DFT results

compound & system & functional & remark & thermochemical threshold at 0 K [eV] \\
\hline
BO⁻ formation by electron attachment to gas-phase BOF with loss of a neutral fluorine atom & - & ωB97M-V//ωB97X-D3(BJ) & not checked against measurements & 4.32 \\
gas-phase dissociative electron attachment e⁻ + AlH(OMe) → AlH + OCH3⁻ & - & r2SCAN-D4//ωB97X-D3(BJ) & not checked against measurements & 2.17 \\
the gas-phase dissociative electron attachment e⁻ + CoCp(CO)(PH3) → Co(CO)(PH3) + Cp⁻ & - & ωB97M-V//ωB97X-D3(BJ) & not checked against measurements & 1.45 \\
gas-phase dissociative ionization e⁻ + TaEtCl4 → TaEtCl3 + Cl⁺ + 2 e⁻ & - & B2GP-PLYP-D3(BJ)//ωB97X-D3(BJ) & not checked against measurements & 16.85 \\
reaction GaF$_3$(C$_2$H$_4$)(g) + e⁻ → GaF$_2$(C$_2$H$_4$)⁺(g) + F(g) + 2e⁻ & - & B2GP-PLYP-D3(BJ)//ωB97X-D3(BJ) & not checked against measurements & 12.90 \\
In(OH)$_2$⁻ formation by electron attachment to gas-phase InH(OH)$_2$ with loss of a neutral hydrogen atom & - & ωB97M-V//ωB97X-D3(BJ) & not checked against measurements & 0.53 \\
the gas-phase dissociative electron attachment e⁻ + WCl5(OH) → WCl4(OH)⁻ + Cl & - & PBE0-D3(BJ)//ωB97X-D3(BJ) & not checked against measurements & -0.88 \\
reaction WCl$_5$(AsH$_3$)(g) + e⁻ → WCl$_5$(g) + AsH$_3$⁺(g) + 2e⁻ & - & r2SCAN-D4//ωB97X-D3(BJ) & not checked against measurements & 10.17 \\
gas-phase dissociative electron attachment e⁻ + TiCl3(OEt) → TiCl3⁻ + OEt & - & B2GP-PLYP-D3(BJ)//ωB97X-D3(BJ) & not checked against measurements; a structure keeps a stray imaginary mode & 2.32 \\
electron-induced heterolysis IrF(NH$_2$) → IrF⁺ + NH$_2$⁻ in the gas phase & - & CCSD(T)//ωB97X-D3(BJ) & not checked against measurements; a ground state's spin is unsure & 12.49 \\
gas-phase dissociative ionization e⁻ + WCp(CO)(NO) → WCp(NO)⁺ + CO + 2 e⁻ & - & ωB97M-V//ωB97X-D3(BJ) & not checked against measurements; far from the other functionals; the double hybrid and the other functionals disagree; a ground state's spin is unsure; spin-contaminated & 8.80 \\
formation of the AsBr2⁺/O⁻ ion pair in electron collisions with free AsOBr2 molecules & - & ωB97M-V//ωB97X-D3(BJ) & not checked against measurements & 10.20 \\
the gas-phase ion-pair formation e⁻ + GaMeCl2 → GaMeCl⁺ + Cl⁻ + e⁻ & - & CCSD(T)//ωB97X-D3(BJ) & not checked against measurements & 7.88 \\
the gas-phase dissociative ionization e⁻ + Si(tBu)Cl2 → SiCl2 + tBu⁺ + 2 e⁻ & - & r2SCAN-D4//ωB97X-D3(BJ) & not checked against measurements & 8.48 \\
reaction ZrBr$_3$(g) + e⁻ → ZrBr$_2$⁺(g) + Br(g) + 2e⁻ & - & CCSD(T)//ωB97X-D3(BJ) & not checked against measurements & 11.75 \\
gas-phase dissociative electron attachment e⁻ + TeH(SiMe3) → Te(SiMe3)⁻ + H & - & r2SCAN-D4//ωB97X-D3(BJ) & not checked against measurements & 0.55 \\
dissociative ionization of gaseous SnF$_2$I into SnF$_2$ + I⁺ + 2 e⁻ by electron impact & - & CCSD(T)//ωB97X-D3(BJ) & not checked against measurements & 10.70 \\
formation of the WBr2⁺/Br⁻ ion pair in electron collisions with free WBr3 molecules & - & PBE0-D3(BJ)//ωB97X-D3(BJ) & not checked against measurements & 8.41 \\
polar dissociation of an isolated IrF$_3$(NH$_2$) molecule to IrF$_2$(NH$_2$)⁺ and F⁻ by electron impact & - & PBE0-D3(BJ)//ωB97X-D3(BJ) & not checked against measurements & 9.31 \\
CFBr$_2$⁻ formation by electron attachment to gas-phase CHFBr$_2$ with loss of a neutral hydrogen atom & - & B2GP-PLYP-D3(BJ)//ωB97X-D3(BJ) & not checked against measurements & 1.75 \\
dissociative electron attachment to gas-phase LuCl yielding Cl⁻ and Lu & - & PBE0-D3(BJ)//ωB97X-D3(BJ) & not checked against measurements; includes a large, rough spin-orbit shift; an atom's spin-orbit lowering may be too small & 2.01 \\
reaction WF$_5$Cl(g) + e⁻ → WF$_4$Cl⁺(g) + F(g) + 2e⁻ & - & ωB97M-V//ωB97X-D3(BJ) & not checked against measurements & 13.53 \\
gas-phase EI fragmentation pathway CH$_2$FCN + e⁻ → [CH$_2$F]⁺ + CN + 2e⁻ & parent molecule: fluoroacetonitrile & r2SCAN-D4//ωB97X-D3(BJ) & - & 14.02 \\
the gas-phase ion-pair formation e⁻ + AlH(NiPr2) → Al(NiPr2)⁺ + H⁻ + e⁻ & - & B2GP-PLYP-D3(BJ)//ωB97X-D3(BJ) & not checked against measurements & 8.58 \\
gas-phase dissociative electron attachment e⁻ + SiMe3(tBu) → SiMe2(tBu) + CH3⁻ & - & B2GP-PLYP-D3(BJ)//ωB97X-D3(BJ) & not checked against measurements & 3.89 \\
the gas-phase dissociative electron attachment e⁻ + CH3CHF → C2H3F + H⁻ & parent molecule: 1-fluoroethyl radical & r2SCAN-D4//ωB97X-D3(BJ) & not checked against measurements & 1.05 \\
gas-phase dissociative electron attachment e⁻ + HfMe(OMe) → Hf(OMe) + CH3⁻ & - & CCSD(T)//ωB97X-D3(BJ) & not checked against measurements & 2.87 \\
gas-phase EI fragmentation pathway BCl(PH$_3$) + e⁻ → [BCl]⁺ + PH$_3$ + 2e⁻ & - & PBE0-D3(BJ)//ωB97X-D3(BJ) & not checked against measurements; a ground state's spin is unsure; the neutral has a lower form & 9.81 \\
gas-phase ion-pair formation e⁻ + Mo(SiMe3)F5 → Mo(SiMe3)F4⁺ (rearranged) + F⁻ + e⁻ & - & PBE0-D3(BJ)//ωB97X-D3(BJ) & not checked against measurements; the neutral has a lower form & 7.16 \\
gas-phase dissociative ionization e⁻ + GeMe2(vinyl) → GeMe2 + C2H3⁺ + 2 e⁻ & - & r2SCAN-D4//ωB97X-D3(BJ) & not checked against measurements; a structure keeps a stray imaginary mode & 11.23 \\
dissociative electron capture by gaseous WH$_6$ to give WH$_5$ + H⁻ & - & B2GP-PLYP-D3(BJ)//ωB97X-D3(BJ) & not checked against measurements & 2.18 \\
gas-phase dissociative ionization e⁻ + Cu(acac)(SMe2) → Cu(SMe2) + acac⁺ (rearranged) + 2 e⁻ & acac: acetylacetonato & r2SCAN-D4//ωB97X-D3(BJ) & not checked against measurements & 12.67 \\